First-principles data

[DFT (PBEsol)] low-cristobalite SiO2(101) (single-silanol coverage: 4.9 nm⁻²), band of the O-H stretch of hydrogen-bonded OH bonded to Si (the lower in wavenumber of 2 such; one mode per cell) at the reacting site after the step O-H* + SiMe3(OMe) → O-SiMe2(OMe)* + CH4, 1.6 nm² cell (remark: such values missed their lab check in r2SCAN+rVV10; the product may have lower forms): ω_harm = 3206 cm⁻¹
[r2SCAN+rVV10] bare (10-10) facet of AlN, gain peak (mostly the C-H stretch of CH3 bonded to N) in the infrared difference spectrum (after less before, reacting groups only, field normal to the surface, 20 cm-1 line width) of the step Hf(NMe2)4 → Hf(NMe2)3* + NMe2*, 0.9 nm² cell (remark: the product may have lower forms): ω_harm = 2538 cm⁻¹